DFT results

| compound | space group | system | lab value | theory | remark | calculated band gap [eV] |
|---|---|---|---|---|---|---|
| rhombohedral RbBrCl₂ | R3̄m, rhombohedral | - | - | LDA (VWN) | - | 2.14 |
| monoclinic MgCa₂S₃ | Cc, monoclinic | at the lattice parameters of Ca₂MgSe₃ | - | r²SCAN-L | - | 3.33 |
| SrI2 | P-62m | on the lattice of BaI2 | - | DD-RSH-CAM+SOC | - | 4.52 |
| orthorhombic AgK₃Cl₄ | Cmmm, orthorhombic | at the lattice parameters of K₃NaCl₄ | - | PBEsol | - | 2.85 |
| tetragonal ZnWNb₆ | I4/mmm, tetragonal | - | - | SG4 | - | 0.00 |
| rhombohedral SnCdMg₂S₄ | R3m, rhombohedral | at the lattice parameters of Mg₂CdZnS₄ | - | HSE06 | - | 1.17 |
| tetragonal GaHg₂CuSe₄ | I4̄2m, tetragonal | - | - | HSE06 | - | 0.53 |
| monoclinic Ti₂GeSi₃ | Cm, monoclinic | - | - | PBEsol | - | 0.00 |
| orthorhombic SnSiO₄ | Cmmm, orthorhombic | under +1.5% shear between [001] and [010] | - | r²SCANh | - | 3.93 |
| hexagonal TaLuAs₂ | P6₃/mmc, hexagonal | - | - | LDA | - | 0.00 |
| monoclinic CaSrGe₂Se₄ | P2/m, monoclinic | ε_biax = -2.4% in the (001) plane | - | HSE06 | - | 2.06 |
| monoclinic P | P2/m, monoclinic | - | P (black phosphorus): band gap 0.3 eV (multilayer) | r²SCAN+D3(BJ) | doubtful: the gap is so narrow that the bands may be crossed or inverted | 0.09 |
| Cs2PtSTe | Imm2 | - | - | mBJ | - | 1.52 |
| cubic Ir₇Nb | Fm3̄m, cubic | at the lattice parameters of ZrIr₇ | - | rev-vdW-DF2 | - | 0.00 |
| NbTi3N4 | Pmmm | - | - | PBEsol | - | 0.00 |
| hexagonal AlHf₂TaB₈ | P6/mmm, hexagonal | at the lattice parameters of TaNb₂AlB₈ | - | MS-PBEl | - | 0.00 |
| cubic AuNi₄Hf | F4̄3m, cubic | - | - | r²SCAN-L | - | 0.00 |
| tetragonal ZnCu₂GeTe₄ | I4̄, tetragonal | - | - | r²SCAN+D3(BJ)-ATM | doubtful: the gap is so narrow that the bands may be crossed or inverted | 0.06 |
| monoclinic Bi₃Cs₃Te₂SSe₃ | Cm, monoclinic | - | - | r²SCAN+rVV10 | - | 1.33 |
| Ti2Cu3Ga | P4/mmm | - | - | LDA | - | 0.00 |
| monoclinic Al₂InScN₄ | C2/m, monoclinic | ε_biax = +1.6% in the (100) plane | - | DD-PBE0 | - | 2.87 |
| orthorhombic Mo₂W₂NbTa₃ | Pmm2, orthorhombic | - | - | r²SCAN | - | 0.00 |
| Sc2SnO5 | Cmc21 | - | - | HSE12 | - | 3.93 |
| rhombohedral Cu₂MgS₂ | R3̄m, rhombohedral | - | - | r²SCAN | - | 1.25 |
| BaPd2P2 | I4/mmm | - | - | optB88-vdW | - | 0.00 |
| K2NaIrH6 | Fm-3m | -1.6% biaxial strain in the (110) plane | - | HSE06 | - | 3.95 |
| monoclinic TiAsTe | C2/m, monoclinic | - | - | HSE06 | - | 0.00 |
| tetragonal Sn₄CuAg | P4/mmm, tetragonal | - | - | WC | - | 0.00 |
| monoclinic GaAlIn₄P₂As₄ | Cm, monoclinic | ε_biax = -0.75% in the (001) plane | - | PBE0 | doubtful: the k-mesh, or the interpolation on it, may be too coarse | 1.65 |
| tetragonal Cu₄Li₂Pt | I4/mmm, tetragonal | at the lattice parameters of PtAu₂Cu₄ | - | r²SCAN | - | 0.00 |
| CuAu2BiIn | P3m1 | - | - | HSE06 | - | 0.00 |
| trigonal Al₆GaInN₈ | P3m1, trigonal | - | - | evGW0@r²SCAN | - | 2.58 |